With r²SCAN, we obtain for rhombohedral Be₂Zn₂STe₃ in R3m, #160 a formation energy of -0.60 eV atom⁻¹.

With LDA, we obtain for cubic Zr₂Pt₆B in Fm3̄m, #225 (remark: doubtful: it includes the strain energy of another functional's geometry) a formation energy of -0.77 eV atom⁻¹.

With MS-B86bl, we obtain for rhombohedral Sc₄Si₃GeO₁₄ in R3̄m, #166 (remark: doubtful: it includes the strain energy of another functional's geometry) a formation energy of -2.86 eV atom⁻¹.

Calculations on tetragonal U₂RhCd₈ in P4/mmm, #123 with r²SCAN yield a formation energy of 0.18 eV atom⁻¹.

Calculations on InB3P4 in P-4m2 with PBEsol+D3 (remark: doubtful: it includes the strain energy of another functional's geometry) yield a formation energy of -0.16 eV atom⁻¹.

Calculations on trigonal W₂Mo₂Se₃Te₅ in P3m1, #156 with rev-vdW-DF2 yield a formation energy of -0.30 eV atom⁻¹.

Calculations on rhombohedral SmAgTe₂ in R3̄m, #166 with rMS-RPBEl (remark: doubtful: it includes the strain energy of another functional's geometry) yield a formation energy of -0.78 eV atom⁻¹.

Calculations on tetragonal Zr₆FeNi in I4/mmm, #139 with r²SCAN yield a formation energy of -0.08 eV atom⁻¹.

With r²SCAN, we obtain for Ti2Al in Cmcm a formation energy of -0.33 eV atom⁻¹.

Calculations on tetragonal CoPtNiGa in P4/nmm, #129 with HSE06 (remark: doubtful: it relaxed to a cell whose proportions differ from the given one's by over 8%) yield a formation energy of -0.46 eV atom⁻¹.

Calculations on monoclinic Mg₅Zn₃S₈ in Pm, #6 with PBEsol yield a formation energy of -1.18 eV atom⁻¹.

Calculations on monoclinic In₈Al₂P₈BiSb in Pm, #6 with LDA (remark: doubtful: it includes the strain energy of another functional's geometry) yield a formation energy of -0.18 eV atom⁻¹.

Calculations on rhombohedral Mg₂ScSbO₆ in R3, #146 with SevenNet-0 (machine-learned potential) yield a formation energy of -2.54 eV atom⁻¹.

Calculations on monoclinic CsTaBr₆ in C2/m, #12 with r²SCAN+rVV10 (remark: doubtful: it includes the strain energy of another functional's geometry) yield a formation energy of -1.54 eV atom⁻¹.

Calculations on triclinic C₄H₁₀Te in P1, #1 with optB88-vdW (remark: doubtful: it includes the strain energy of another functional's geometry) yield a formation energy of -0.10 eV atom⁻¹.

With PBEsol, we obtain for triclinic KRb₃Li₄Te₄ in P1̄, #2 a formation energy of -1.06 eV atom⁻¹.

With vdW-DF-cx, we obtain for tetragonal Sc₂ZrPd in P4/mmm, #123 a formation energy of -0.46 eV atom⁻¹.

With r²SCAN, we obtain for rhombohedral SrCaIrRh₃ in R3m, #160 a formation energy of -0.37 eV atom⁻¹.

With HSE06, we obtain for monoclinic Ca₂Ag₂CuNi₇ in Pm, #6 a formation energy of 0.05 eV atom⁻¹.

Calculations on trigonal BaNbSbO₆ in P312, #149 with PBEsol yield a formation energy of -2.41 eV atom⁻¹.

With PBEsol, we obtain for tetragonal PtCo₄Al₅ in P4/m, #83 a formation energy of -0.65 eV atom⁻¹.

Calculations on hexagonal CuZn₂Ge in P6₃/mmc, #194 with rMS-RPBEl (remark: doubtful: it includes the strain energy of another functional's geometry) yield a formation energy of 0.10 eV atom⁻¹.

Calculations on Ca8BiSbTe4Br2 in C222 with vdW-DF-cx (remark: doubtful: it includes the strain energy of another functional's geometry) yield a formation energy of -1.66 eV atom⁻¹.

With PBEsol, we obtain for monoclinic SrAl₂O₄ in P2₁/m, #11 a formation energy of -3.12 eV atom⁻¹. Experiment gives SrAl2O4 (P21) a formation enthalpy of -554.98 kcal/mol (298 K).